| crystal | symmetry | system | method | remark | B_0 [GPa] |
|---|---|---|---|---|---|
| MoRePAs₃ | #8 | - | PET-OMat-S (machine-learned potential) | - | 138 |
| Bi₄CaO₆Br₂ | #139 | - | r2SCAN+D3(BJ) | - | 48 |
| Ti3NbSi2 | Cmme | - | PET-OMat-S (machine-learned potential) | - | 150 |
| rubidium silver cadmium sulfide (RbAgCdS₂) | #13 | - | PET-OMAD-S (machine-learned potential) | - | 20 |
| Au₂InSn₄ intermetallic | #166 | - | PBEsol | - | 67 |
| ZrBaPI | #160 | - | MACE-MPA-0 (machine-learned potential) | - | 34 |
| CdZn5S5Se | P3m1 | - | PET-OMAD-S (machine-learned potential) | - | 70 |
| UZnGa intermetallic | #194 | - | PBEsol | - | 106 |
| LaLiIn₅ intermetallic | #123 | - | HSE06 | - | 46 |
| nickel aluminum silicide (Ni₁₂AlSi₃) | #123 | - | PBEsol | - | 231 |
| HfTiS3Se | Cm | - | PET-MAD-S 1.6+D3(BJ) (machine-learned potential) | - | 39 |
| Al₂GeSe | #122 | - | SevenNet-0 (machine-learned potential) | - | 48 |
| Ga6AsP5 | C222 | - | PET-MAD-S 1.6 (machine-learned potential) | - | 75 |
| Ag4In4S6TeSe | P1 | - | PET-MAD-S 1.6 (machine-learned potential) | - | 42 |
| strontium tantalum nickel arsenide (SrTaNiAs₂) | #119 | - | MACE-MPA-0 (machine-learned potential) | - | 71 |
| SrIrAlO6 | P-31c | - | SevenNet-0 (machine-learned potential) | - | 81 |
| CsKGe2As2 | P3m1 | - | PBEsol | - | 33 |
| iron zinc titanium oxide (FeZnTi₂O₆) | #146 | - | PET-OMat-S (machine-learned potential) | - | 164 |
| MnFe₄Pt₃Pd₄ intermetallic | #47 | - | MACE-MPA-0 (machine-learned potential) | not the ground state | 179 |
| platinum nickel germanide (Pt₇NiGe₄) | #12 | - | SevenNet-l3i5 (machine-learned potential) | - | 184 |
| InAl3SbAs3 | P1 | - | PET-OMat-S (machine-learned potential) | - | 57 |
| LiVOsSn intermetallic | #216 | at the lattice parameters of LiNbOsSn | PBEsol | - | 128 |
| YCr₃Ni₂ intermetallic | #191 | - | PET-OMat-S (machine-learned potential) | - | 103 |
| copper gallium sulfide (CuGa₂S₄) | #164 | at the lattice parameters of CrGa₂S₄ | r2SCAN+rVV10 | - | 36 |